Calculations on LaTa3O9 (Pnma) with r2SCAN yield an incompressibility of 189 GPa.
Calculations on the Ag-Ga-Al compound Ag3Ga2Al4 (P-3m1) with r2SCAN yield an incompressibility of 93 GPa.
Calculations on the Cs-Pt-In compound Cs3Pt3In5 (P-6m2) with r2SCAN yield an incompressibility of 13 GPa.
Calculations on TlSbSe2 (R-3m) with r2SCAN+rVV10 yield an incompressibility of 45 GPa.
With r2SCAN, we obtain for Ca3GeN3 (R-3) an incompressibility of 82 GPa.
Calculations on the manganese platinum oxide Mn2PtO6 (Pbcn) with r2SCAN+U yield an incompressibility of 234 GPa.
With r2SCAN+U, we obtain for the sodium iron platinum oxide NaFe2PtO4 (P-3m1) an incompressibility of 153 GPa.
With r2SCAN, we obtain for the indium gallium aluminum nitride InGa12AlN14 (P3) an incompressibility of 193 GPa.
With r2SCAN+U+rVV10, we obtain for the copper titanium oxide Cu2TiO3 (Pmmn) an incompressibility of 67 GPa.
With r2SCAN, we obtain for BaLa2ThB4O12 (P-1) an incompressibility of 94 GPa.
Calculations on the magnesium zinc sulfide MgZnS2 (P-4m2) with r2SCAN yield an incompressibility of 68 GPa.
With r2SCAN, we obtain for TiGeO4 (Pmn2_1) an incompressibility of 239 GPa.
Calculations on the scandium hafnium carbide ScHfC2 (R-3m) with r2SCAN yield an incompressibility of 197 GPa.
With r2SCAN, we obtain for AuGaTeS (Pna21) an incompressibility of 40 GPa.
With r2SCAN, we obtain for the yttrium tungsten molybdenum oxide YWMoO6 (P312) an incompressibility of 162 GPa.
Calculations on the magnesium tantalum nitride Mg2TaN2 (R-3m) with r2SCAN+rVV10 yield an incompressibility of 146 GPa.
With r2SCAN, we obtain for the calcium indium telluride Ca3InTe4 (Pm-3m) an incompressibility of 41 GPa.
Calculations on the copper cobalt aluminum oxide Cu5Co4AlO10 (R-3m) with r2SCAN+U yield an incompressibility of 198 GPa.
With r2SCAN, we obtain for the Li-Rh compound Li2Rh (R32) an incompressibility of 75 GPa.
Calculations on the magnesium vanadium oxide Mg2VO3 (Immm) with r2SCAN+U yield an incompressibility of 173 GPa.
Calculations on the tungsten phosphide WP (P-6m2) with r2SCAN yield an incompressibility of 255 GPa.
Calculations on ScHfIrPtSb2 (P3m1) with r2SCAN+rVV10 yield an incompressibility of 149 GPa.
Calculations on the lanthanum gallium nitride LaGaN2 (I-42d) with r2SCAN yield an incompressibility of 133 GPa.
Calculations on TaCr2Y4SbO14 (C2/m) with r2SCAN+U yield an incompressibility of 194 GPa.